Computed values

amorphous Sr0.8Dy0.2O1.1/GaN stack; r2SCAN with hybrid band edges (remark: a learned potential made the glass; this method failed a lab check: barrier for electrons; 4f levels left out); conduction-band offset ΔE_c (Sr0.8Dy0.2O1.1 relative to GaN) 1.261 eV
amorphous La0.7Be0.3O1.35/4H-SiC stack; r2SCAN with hybrid band edges (remark: a learned potential made the glass; this method failed a lab check: barrier for electrons); conduction-band offset ΔE_c (La0.7Be0.3O1.35 relative to 4H-SiC) 0.758 eV
amorphous Sc0.6Zr0.4O1.7/monolayer WSe2 stack; r2SCAN with hybrid band edges (remark: a learned potential made the glass; this method failed its lab check); conduction-band offset ΔE_c (Sc0.6Zr0.4O1.7 relative to WSe2) 1.567 eV; valence-band offset ΔE_v (barrier for holes) 2.307 eV
HfZn2 on α-Ga2O3(0001); r2SCAN with HSE06 band edges (remark: this method failed its lab check); electron Schottky barrier 0.17 eV; hole Schottky barrier 4.45 eV
P63/mmc Be(0001) on I41/a BaAu2O4(110); r2SCAN+rVV10 with HSE06 band edges (remark: this method failed a lab check: a barrier's change between two metals on one substrate); electron Schottky barrier 1.42 eV; hole Schottky barrier 1.59 eV
Ni in place of Ti at the interface of C49-TiSi2(131) on Si(111), 1.3×10¹⁴ per cm²; HSE (remark: another sort of site lies lower; a nearly equal site gives another shift; an idealized interface; the same calculation in r2SCAN failed its lab check); Φ_Bn 0.91 eV; Schottky barrier height for holes 0.24 eV
ScNiGa2/O-terminated diamond (100) Schottky contact; r2SCAN with HSE06 band edges (remark: this method failed its lab check); electron Schottky barrier 3.46 eV; hole Schottky barrier 1.84 eV
LaGa2/GaAs (100) Schottky contact; r2SCAN with HSE06 band edges (remark: this method failed its lab check); electron Schottky barrier 0.36 eV; hole Schottky barrier 0.87 eV
Sn (100)/monolayer GaTe junction; r2SCAN+rVV10 with HSE06 band edges (remark: this method failed a lab check: a barrier's change between two contacts, against spectra); electron Schottky barrier 0.643 eV; hole Schottky barrier 1.479 eV
amorphous Ge0.8Mg0.2O1.8/4H-SiC stack; r2SCAN with hybrid band edges (remark: a learned potential made the glass; this method failed a lab check: barrier for electrons); conduction-band offset ΔE_c (Ge0.8Mg0.2O1.8 relative to 4H-SiC) -0.265 eV
ScB12/AlN (000-1) Schottky contact; r2SCAN with HSE06 band edges (remark: this method failed its lab check); electron Schottky barrier 1.62 eV; hole Schottky barrier 3.99 eV
NbRh/Cd2SeTe (001) Schottky contact; r2SCAN with HSE06 band edges (remark: this method failed its lab check); electron Schottky barrier 0.48 eV; hole Schottky barrier 0.61 eV
film of fcc Co (100) on ScF3 (100); r2SCAN+rVV10 with HSE06 band edges (remark: this method failed a lab check: a barrier's change between two metals on one substrate); electron Schottky barrier 1.63 eV; hole Schottky barrier 7.16 eV
monolayer WS2 on W(100); r2SCAN+rVV10 with HSE06 band edges (remark: this method failed a lab check: a barrier's change between two contacts, against spectra); electron Schottky barrier 0.759 eV; hole Schottky barrier 1.307 eV
Ni (111) bonded to KMgF3 (110); r2SCAN+rVV10 with HSE06 band edges; electron Schottky barrier 3.55 eV
LaPd5/GaN (0001) Schottky contact; r2SCAN with HSE06 band edges (remark: this method failed its lab check); electron Schottky barrier 0.70 eV; hole Schottky barrier 2.45 eV